Calculated properties

InTaO2 (space group R-3m, no. 166)
functional: r²SCAN
formation enthalpy: -1.8 eV/atom